First-principles data

YGa2AlN4 in Pm (-1.6% biaxial strain parallel to (001)) was studied in DFT (PBEsol), where its volume equals 12.4 Å³/atom.